Simulation summary

Crystal  Symmetry  System  Functional  Remark  Result
a-In-Ga-O (cation ratio In:Ga = 2:1)  -  In atom (bonded to 6 O at 2.08 to 2.35 Å) (the lower in coupling of 2 such), pristine structure from quench run 2  HSE06 on r2SCAN geometries  such values missed their lab check, which had only other elements; a learned potential made the glass  QCC C_Q for In-115 207 MHz
amorphous Ta2O5 with 4.7 OH per nm²  -  reaction OH* + Hacac → acac* + H2O (Hacac = acetylacetone (enol)), 1.27 nm² cell  r2SCAN+rVV10  not checked against measurements; one patch of a glass that a learned potential made; the slab has a lower form  ΔE$_r$ for forming the adsorbed products from the non-interacting reactants -1.11 eV; ΔE, separated reactants → separated products -0.85 eV; energy of desorption of the volatile product 0.25 eV
hexagonal NbSi$_2$  P6$_2$22  -  r2SCAN + defect scattering theory  not checked against measurements; this defect holds the excess only below a site fraction of about 3e-14 at 400 °C  dilute-limit residual resistivity increase per at.% of excess Nb, off-stoichiometry accommodated by vacancies on the Si sublattice 162 μΩ-cm
beta-Si$_3$N$_4$  -  As-on-Si substitution, spin magnetic moments of 1 and 0 μB in charge states -2 and -3, respectively  DD-r2SCAN  it has rearranged away from the named sites; one charge is never the lowest (negative U); such values missed their lab check  photon energy of vertical emission on electron capture at charge -2, if radiative 0.36 eV; optical ionization energy (vertical) for electron detrapping from charge -3 2.76 eV; E$_{em}$ for hole capture at q = -3 (vertical, if radiative) 4.19 eV; vertical excitation energy from the VBM to the defect level, initial charge state -2 6.59 eV
O_i in a-In-Ga-Zn-O (In:Ga:Zn = 1:3:6)  -  at a site where it rests at charge 0 as a peroxide ion, with O bonded to Zn at 1.92 Å, Zn at 1.95 Å, Zn at 2.24 Å, and O bonded to Zn at 1.98 Å, Zn at 2.10 Å, Fermi level at the conduction band minimum, against ½O2  DFT (r2SCAN)  a learned potential made the glass; not checked against measurements, and a related check on crystals missed; a single hole may be bound too weakly; one site in one model; includes a lasting rearrangement of the glass  ΔE$_f$ (charge -1) 0.29 eV
tetragonal Ba$_2$HfO$_4$  I4/mmm  -  HSE06 on r2SCAN+rVV10 geometries  -  calculated band gap E$_g$ 4.90 eV
O vacancy in amorphous Ga–Zn–O with a cation ratio Ga:Zn of 2:1  -  168-atom cell, configuration 5, Fermi energy at the conduction band edge, ½O$_2$ reference  HSE06 (relaxed in HSE06)  a learned potential made the glass; not checked against measurements; a lower path may be missing  formation energy of the most stable site plus percolation barrier for migration, charge +2 4.89 eV
trigonal Pd$_2$In$_3$  P$\bar{3}$m1  geometry optimized at the r²SCAN level  DFT-PBEsol  -  product of bulk resistivity and electron mean free path for current along a, with constant mean free path 13.1 ×10⁻¹⁶ Ω m²; ρ₀λ product along c (constant mean free path approximation) 19.4 ×10⁻¹⁶ Ω m²; resistivity times electron mean free path (same λ for all states, from the directional mean of the conductivity) 14.7 ×10⁻¹⁶ Ω m²